Relaxed structures from a DFT study of Ti on B's site in BN (F-43m)

They can include metastable forms, forms that only their symmetry keeps from distorting, and reference structures, such as a clean host or a free molecule. Many lattices were held, and may come from another functional. Learned potentials proposed many of the starting structures, and made any amorphous part.

A supercell with the defect (107 B, 108 N and 1 Ti atoms, net moment 1 μB), relaxed in HSE06:
216
Lattice="0 10.8294 0 -10.8294 0 0 0 0 10.8294" pbc="T T T"
B -7.216 0 0
B -3.613 0 0
B -8.984 1.845 0.028
B -5.415 1.807 0
B -7.205 3.625 0.003
B 0 3.613 0
B -9.022 5.415 0
B -5.415 5.415 0
B -1.807 5.415 0
B -3.625 7.205 0.003
B 0 7.216 0
B -5.415 9.022 0
B -1.846 8.984 0.028
N -6.315 0.905 0.905
N -2.71 0.899 0.901
N -8.087 2.742 0.909
N -4.514 2.711 0.904
N -0.899 2.71 0.901
N -9.925 4.515 0.905
N -6.31 4.52 0.904
N -2.711 4.514 0.904
N -8.119 6.315 0.904
N -4.52 6.31 0.904
N -0.905 6.315 0.905
N -9.93 8.12 0.901
N -6.315 8.119 0.904
N -2.742 8.087 0.909
N -8.12 9.93 0.901
N -4.515 9.925 0.905
N -9.768 1.061 1.08
N -1.062 9.769 1.08
B -5.415 0 1.808
B -7.203 1.815 1.816
B -3.612 1.806 1.806
B -9.015 3.627 1.816
B -5.412 3.614 1.808
B -1.806 3.612 1.806
B -7.216 5.418 1.808
B -3.614 5.412 1.808
B 0 5.415 1.808
B -9.023 7.218 1.806
B -5.418 7.216 1.808
B -1.815 7.203 1.816
B -7.218 9.023 1.806
B -3.627 9.015 1.817
B -8.976 0.028 1.857
B -10.802 1.853 1.857
B -0.028 8.977 1.857
B -1.853 10.802 1.857
N -8.082 0.908 2.75
N -4.515 0.904 2.711
N -0.902 0.902 2.717
N -9.921 2.748 2.75
N -6.309 2.714 2.714
N -2.708 2.708 2.708
N -8.115 4.52 2.714
N -4.512 4.512 2.709
N -0.904 4.515 2.711
N -9.926 6.315 2.711
N -6.317 6.317 2.709
N -2.714 6.309 2.714
N -8.122 8.122 2.708
N -4.52 8.115 2.714
N -0.908 8.082 2.75
N -9.928 9.927 2.717
N -6.315 9.926 2.711
N -2.748 9.921 2.75
B -7.202 0.003 3.628
B 0 0 3.618
B -9.013 1.816 3.629
B -5.412 1.808 3.614
B -1.807 1.807 3.615
B -10.827 3.628 3.628
B -7.215 3.615 3.614
B -3.611 3.611 3.61
B -9.021 5.418 3.614
B -5.415 5.415 3.611
B -1.808 5.412 3.614
B -7.219 7.219 3.61
B -3.615 7.215 3.614
B -0.003 7.202 3.628
B -9.022 9.022 3.615
B -5.418 9.021 3.614
B -1.816 9.013 3.629
B -3.628 10.827 3.628
N -9.924 0.905 4.517
N -6.308 0.905 4.521
N -2.712 0.904 4.516
N -8.115 2.715 4.521
N -4.513 2.71 4.512
N -0.904 2.712 4.516
N -9.925 4.521 4.521
N -6.315 4.514 4.514
N -2.71 4.512 4.512
N -8.119 6.317 4.512
N -4.514 6.315 4.514
N -0.905 6.308 4.521
N -9.925 8.117 4.516
N -6.317 8.119 4.512
N -2.715 8.115 4.521
N -8.117 9.925 4.516
N -4.522 9.925 4.521
N -0.905 9.924 4.517
B -9.021 0 5.415
B -5.415 0 5.415
B -1.809 0 5.415
B -7.215 1.808 5.417
B -3.615 1.808 5.412
B 0 1.809 5.415
B -9.021 3.615 5.417
B -5.415 3.612 5.415
B -1.808 3.615 5.412
B -7.218 5.415 5.415
B -3.612 5.415 5.415
B 0 5.415 5.415
B -9.021 7.215 5.412
B -5.415 7.218 5.415
B -1.808 7.215 5.417
B -7.215 9.021 5.412
B -3.615 9.021 5.417
B 0 9.021 5.415
N -8.117 0.904 6.313
N -4.522 0.905 6.309
N -0.905 0.905 6.313
N -9.925 2.712 6.314
N -6.317 2.71 6.318
N -2.715 2.715 6.309
N -8.119 4.512 6.318
N -4.514 4.514 6.316
N -0.905 4.521 6.309
N -9.925 6.308 6.309
N -6.315 6.315 6.316
N -2.71 6.317 6.318
N -8.115 8.114 6.309
N -4.512 8.119 6.317
N -0.904 8.117 6.313
N -9.924 9.924 6.313
N -6.308 9.925 6.308
N -2.712 9.925 6.313
B -3.628 0.003 7.201
B 0 0 7.212
B -9.022 1.807 7.215
B -5.418 1.808 7.216
B -1.816 1.816 7.2
B -7.219 3.611 7.219
B -3.615 3.615 7.215
B -0.003 3.628 7.201
B -9.021 5.412 7.216
B -5.415 5.415 7.218
B -1.808 5.418 7.216
B -10.827 7.201 7.201
B -7.215 7.215 7.215
B -3.611 7.219 7.219
B -9.013 9.013 7.2
B -5.412 9.021 7.216
B -1.807 9.022 7.215
B -7.201 10.827 7.201
N -9.927 0.902 8.113
N -6.315 0.904 8.118
N -2.748 0.908 8.08
N -8.122 2.707 8.122
N -4.52 2.714 8.116
N -0.908 2.748 8.08
N -9.926 4.515 8.119
N -6.317 4.512 8.12
N -2.714 4.52 8.116
N -8.115 6.309 8.116
N -4.512 6.317 8.12
N -0.904 6.314 8.119
N -9.921 8.081 8.079
N -6.309 8.115 8.116
N -2.708 8.122 8.122
N -8.081 9.921 8.079
N -4.515 9.926 8.119
N -0.902 9.927 8.113
B -5.415 0 9.022
B -1.853 0.028 8.973
B -7.218 1.806 9.023
B -3.627 1.815 9.013
B -0.028 1.853 8.973
B -9.024 3.612 9.024
B -5.418 3.613 9.022
B -1.815 3.627 9.013
B -7.216 5.412 9.022
B -3.614 5.417 9.022
B 0 5.415 9.022
B -9.015 7.202 9.013
B -5.412 7.216 9.022
B -1.806 7.218 9.023
B -10.802 8.976 8.972
B -7.202 9.015 9.013
B -3.612 9.023 9.023
B -8.976 10.801 8.972
N -9.766 9.767 9.748
N -1.062 1.061 9.751
N -8.12 0.899 9.929
N -4.515 0.905 9.925
N -9.931 2.71 9.929
N -6.315 2.71 9.926
N -2.742 2.742 9.921
N -8.119 4.514 9.926
N -4.52 4.52 9.925
N -0.905 4.515 9.925
N -9.925 6.315 9.925
N -6.31 6.309 9.925
N -2.711 6.315 9.926
N -8.087 8.087 9.92
N -4.515 8.119 9.926
N -0.899 8.12 9.929
N -6.315 9.925 9.925
N -2.71 9.93 9.929
B -1.845 1.845 10.802
B -3.625 3.625 10.827
B -7.204 7.204 10.826
B -8.984 8.983 10.801
Ti -10.827 10.827 10.828
